First-principles data

Formula  Space group  Case  Method  Remark  Result
pentatitanium trisilicide  P6$_3$/mcm  osmium diffusion by exchange with a vacancy, at a Ti lattice site with a paired Ti vacancy, rich limits bounded by the pure elements or by spontaneously forming vacancies, no competing compounds included  PBEsol on r²SCAN geometries  the same calculation in r2SCAN missed its lab check; diffusion in real samples may be far faster  diffusion activation energy at the equilibrium vacancy concentration under Ti-rich conditions 6.12 eV; diffusion activation energy at the equilibrium vacancy concentration under Si-rich conditions 4.77 eV
Al on Si's site near the interface of SiO2 on the polar faces of 4H-SiC  -  1.3 Å into the amorphous SiO2 from interface 2, the C face, (000-1), of 4H-SiC against SiO2, at a site bonded to 1 C + 3 O  hybrid DFT (HSE06)  one site in one model; shallow levels aren't counted  stable charge state at the VBM of 4H-SiC 1 e; defect charge state with the Fermi level at the conduction band edge of 4H-SiC -1 e
hydroxylated bixbyite In$_2$O$_3$(111) with 3.4×10¹⁴ cm⁻² bridging OH groups  -  reaction O-H* + Ta(NMe2)5 → O-Ta(NMe2)4* + HNMe2 (first ligand exchange), surface cell area 1.78 nm²  r²SCAN+rVV10  -  transition-state interatomic distance of the H–N bond made in the reaction 1.48 Å; transition-state interatomic distance of the Ta–O bond made in the reaction 2.08 Å; transition-state interatomic distance of the O–H bond broken in the reaction 1.09 Å; transition-state interatomic distance of the Ta–N bond broken in the reaction 2.31 Å; lower bound on the size of the imaginary frequency along the reaction coordinate at the TS 403 cm-1
clean Ir(111) surface  -  O atom (in CO; bonded to C) of the adsorbed product of the step W(CO)6 → W(CO)5* + CO*, surface concentration Γ = 0.98 nm⁻²  r²SCAN ΔSCF on r²SCAN+rVV10 geometries  its lab check passed, but had no case like this; the product may have lower forms  O 1s core-level binding energy relative to E$_F$ (calibrated against one experimental peak) 532.06 eV